{"compound": "bare W₂N(001) with the tetragonal β-Mo₂N structure", "system": "reaction Hf(NMe2)4 → C8H23HfN4* + H* (by C-H scission, on the surface's metal atoms; Hf(NMe2)4 = tetrakis(dimethylamido)hafnium), 1.46 nm² periodic slab model", "method": "r2SCAN+rVV10", "remark": "the slab has a lower form", "transition-state Bader charge of the reacting W atom [e]": 1.11, "transition-state Bader charge of the reacting C atom [e]": 0.15, "transition-state Bader charge of the reacting H atom [e]": -0.17}
{"compound": "pristine W(110)", "system": "reaction Y(MeCp)3 → C18H20Y* + H* (by C-H scission; Y(MeCp)3 = tris(methylcyclopentadienyl)yttrium) at a full inhibitor layer of (dimethylamino)trimethylsilane (bound by SiMe3(NMe2) → SiC5H14N* + ½ H2; 2.0 per nm²), less one molecule per cell,, 1.48 nm² periodic slab model", "method": "r2SCAN+rVV10", "transition-state Bader charge of the reacting W atom [e]": 0.19, "transition-state Bader charge of the reacting C atom [e]": -0.47, "transition-state Bader charge of the reacting H atom [e]": -0.14}
{"compound": "W native oxide, modeled as a-WO₃ with 4.1 OH/nm²", "system": "reaction C4H10O3P* + H* → BuPO3H2 at a full inhibitor layer of butylphosphonic acid (bound by BuPO3H2 + OH* → PC4H10O3* + H2O; 1.4 per nm²), 1.46 nm² periodic slab model", "method": "r2SCAN+rVV10", "remark": "one patch of a glass that a learned potential made; the reference surface relaxed to a lower form", "transition-state Bader charge of the reacting W atom [e]": 3.18, "transition-state Bader charge of the reacting H atom [e]": 0.67}
{"compound": "TiN(111) with a complete layer of O on the next layer's N sites and H on every third O, carrying the product of O-H* + WF₆ → O-WF₅* + HF", "system": "reaction WF5* + H2 → WHF4* + HF, 0.93 nm² periodic slab model", "method": "r2SCAN+rVV10", "transition-state Bader charge of the reacting W atom [e]": 2.93, "transition-state Bader charge of the reacting F atom [e]": -0.66}